amorphous mixed oxide of indium, gallium and zinc in the atomic proportions 1:1:2, O atom (bonded to 2 In and 1 Zn; 3.02 Å from the defect) at interstitial H (charge +1; as a hydroxyl; nearest metals Ga at 2.3 Å, Zn at 2.4 Å, Zn at 2.5 Å, Zn at 2.6 Å and In at 3.1 Å)
functional: r²SCAN
remark: not checked against measurements; a learned potential made the glass; without the cell's charged background, about 0.2 eV higher per unit of positive charge; with the core hole its sign may differ
O 1s XPS binding energy shift (initial-state approximation) referenced to the mean of all O sites in the defect-free film: 0.07 eV
O 1s BE shift (initial state only, same atom, defective minus pristine): 0.01 eV

otherwise clean Si(001)-(2×1) surface, band of the Si-H stretch of SiH bonded to Ge and two Si (one mode per cell) at the reacting site before the step H* + Cl* → HCl(g) (at the two atoms of one dimer (Si-H and Ge-Cl)), 2.4 nm² surface cell
functional: GGA-PBEsol
remark: not checked against measurements
I_IR per cell (E ⊥ surface): 7.8 km/mol

HF-promoted aqueous-phase hydrolysis of the Si-O linkage in the SiF3-OSiH3 cluster representing SiO2, with 3 extra explicit water molecules and 1 M etchant, via an associative route
functional: ωB97M-V/SMD//B3LYP-D4
remark: this method missed its lab check; the change with temperature is unreliable
Gibbs free energy barrier at 80 °C (largest rise from the reactants or any preceding minimum, including off-path minima): 54.7 kJ mol⁻¹
base-10 logarithm of the per-bond Eyring rate in s⁻¹ at 80 °C and an etchant concentration of 1 mol L⁻¹: 4.8

Si–N bond rupture upon HF attack on the silicon nitride model compound Si(NH2)2F-NHSiH3 in aqueous media, with 4 extra explicit water molecules and 1 M etchant, via an associative route
functional: ωB97M-V/C-PCM//B3LYP-D4
remark: this method missed its lab check; in ωB97M-V/SMD it lies below a neighboring minimum, so is no barrier from that side
ΔG‡ of TS4 (H transfer) measured from the separated reactants at 25 °C: -33.3 kJ mol⁻¹

pristine W(100), one impact of a neutral 25 eV He atom, incident at 90° to the surface plane, undeflected path 0.42 and 1.76 Å from W atoms at the top and 1.5 Å below it, respectively, target temperature 0 K, depth increasing inward from the highest host atom
functional: r²SCAN molecular dynamics
remark: one trajectory, not a mean
projectile depth d(t = 13 fs): -1.49 Å
projectile depth d(t = 15 fs): -1.87 Å
projectile depth d(t = 16.9 fs): -2.26 Å
projectile depth d(t = 20.8 fs): -3.03 Å
projectile depth d(t = 22.7 fs): -3.42 Å

amorphous SiO2 (4.1 F nm⁻²), ligand transfer F* + Si(CH3)4 → CH3* + SiF(CH3)3, which hands CH3 to a top Si atom (originally bonded to 3 O and 1 F), 1.45 nm² supercell
functional: transition-state theory on ωB97M-V//r²SCAN+rVV10
remark: r2SCAN+rVV10 missed its lab check on barriers; one patch of a glass that a learned potential made
log10(k/s⁻¹) from the adsorbed state at 150 °C: -18.7
log10(k/s⁻¹) from the adsorbed state at 250 °C: -12.8
log10(k/s⁻¹) from the adsorbed state at 350 °C: -8.8

wurtzite ZnO (space group P6_3mc), H–H complex (H_i–H_i), q = 0
functional: r²SCAN
remark: such values missed their lab check
O 1s binding-energy shift from the defect-free crystal in the initial-state approximation (average of 3 atoms 2.3 Å from the defect center): -0.08 eV
O 1s binding-energy shift from the defect-free crystal in the initial-state approximation (average of 3 atoms 2.4 Å from the defect center): -0.12 eV

gas-phase ion-pair formation e⁻ + GeCp(OH) → GeCp⁺ + OH⁻ + e⁻
functional: B2GP-PLYP-D3(BJ)//ωB97X-D3(BJ)
remark: not checked against measurements
minimum energy thermochemically required for the reaction at 0 K: 7.61 eV

gaseous CHClBrI, name: bromochloroiodomethane
functional: ωB97M-V//ωB97X-D3(BJ)
remark: not checked against measurements; spin-contaminated
vertical photodetachment energy of the anion (loosely associated fragments): 3.36 eV

clean β-Si3N4(0001) surface, C atom (bonded to 3 H and Al, and to Si of the surface) of intact adsorbed AlMe2Cl, areal coverage of 0.67 per square nanometer
functional: r²SCAN ΔSCF on r²SCAN+rVV10 geometries
remark: not checked against measurements; the surface is metastable, as it has a lower form; at best metastable, as a reacted form is lower
C 1s core-level shift (CLS) referenced to C coordinated by 3 H and Al in the free AlMe2Cl molecule: 1.25 eV
initial-state part of the C 1s shift (relative to C bonded to 3 H and Al in gaseous AlMe2Cl): 2.69 eV
final-state (screening) part of the C 1s shift (relative to C bonded to 3 H and Al in gaseous AlMe2Cl): -1.44 eV

interstitial Mo atom in organosilicate glass (SiCOH) with 25% CH2 bridges, total cell charge 0, mean over cells of the lowest-energy site
functional: r²SCAN
remark: the glass is a bond-switching model
electrons lost by Mo according to Bader charge analysis: 1.05 e
total spin magnetic moment: 2.7 μ_B

CH3Br adsorbed on Si-terminated C49-TiSi2(021) (axes a < c < b)
functional: detailed balance with unit sticking on r²SCAN+rVV10//rev-vdW-DF2
remark: the same calculation in rev-vdW-DF2 missed its lab check on binding energies
base-10 logarithm of the desorption rate constant in s⁻¹ at 200 °C: 11.8
base-10 logarithm of the desorption rate constant in s⁻¹ at 300 °C: 12.3
base-10 logarithm of the desorption rate constant in s⁻¹ at 400 °C: 12.6

Br⁻ + InClBr dissociation channel of isolated InClBr2⁻
functional: ωB97M-V//ωB97X-D3(BJ)
remark: not checked against measurements
D(0 K): 2.31 eV

pristine Ru(0001), reaction SiMe2(NMe2)2 → SiMe2(NMe2)* + NMe2* (SiMe2(NMe2)2 = bis(dimethylamino)dimethylsilane), supercell area 1.01 nm², p_gas = 10 Pa
functional: transition-state theory on optB88-vdW//r²SCAN+rVV10
remark: r2SCAN+rVV10 missed its lab check on sticking probabilities; with estimated vibrations
log10 of the rate constant from the adsorbed state in s⁻¹ at 250 °C: 5.8

attack of two HF molecules in water that cleaves the Ga–N bond of Ga(OH)2(H2O)-NHGa(OH)2(H2O) (a molecular model of GaN), 1 M pre-complexed etchant, +3 explicit H2O, new metal-ligand bond forms first
functional: PBE0-D3(BJ)/SMD//B3LYP-D4
remark: this method missed its lab check; includes the metal's uptake of water; the metal may hold too few waters; forms with a further bridge, which can be much lower, were left out
G(reactant complex) − G(separated reactants) at 25 °C: -24.7 kJ mol⁻¹
ΔG_TS1 referenced to the separate reactants (Ga–F bond making and H transfer, T = 25 °C): -11.4 kJ mol⁻¹
Gibbs free energy of the first intermediate (bond intact, new non-water ligand on the metal) relative to the separated reactants at 25 °C: -42.5 kJ mol⁻¹
free energy of the second transition state (formation of the Ga–F bond) relative to the isolated reactants at 25 °C: -0.5 kJ mol⁻¹
G(INT2) − G(separated reactants) at 25 °C (bond intact, new non-aqua ligand on the metal): -47.7 kJ mol⁻¹
G(product complex) − G(separated reactants) at 25 °C: -65.1 kJ mol⁻¹

fcc copper(111) / fcc rhodium(111), listed from the bottom up, coherent, strained by up to 3.1%, close-packed rows parallel
functional: GGA-PBEsol
remark: the same calculation in r2SCAN missed its lab check; an idealized interface
work of adhesion between the lower Cu and the upper Rh: 3.91 J/m2